First-principles data

Crystal & Case & Theory & Result \\
\hline
vapor-phase conversion of TaH2I3 and SiH4 into TaH3I2 and SiH3I by exchange of ligands & - & ωB97X-D3(BJ) & Ta-H bond length in the first product (bond formed by the reaction) 1.72 Å; Ta–H Mayer bond order in the first product (new bond) 0.95; Hirshfeld stockholder charge on the first product's tantalum atom 0.38 e; Si-I distance (new bond, second product) 2.42 Å; Mayer bond order between the newly bonded Si and I atoms in the second product 1.14; Hirshfeld (stockholder) charge on the second product's Si atom 0.28 e \\
reactant complex of the gas-phase protolysis TaH(NH2)2Cp2 + NH3 → Ta(NH2)3Cp2 + H2 & 2S+1 = 1 & ωB97X-D3(BJ) & Ta–H distance (bond broken in the reaction) 1.77 Å; Mayer bond order of the Ta–H bond broken in the reaction 0.91; H–N distance (bond broken in the reaction) 1.01 Å; Mayer bond order of the H–N bond broken in the reaction 0.94; separation of the tantalum and nitrogen atoms between which the reaction forms a bond 2.31 Å; Ta-N MBO (bond formed on reaction) 0.57 \\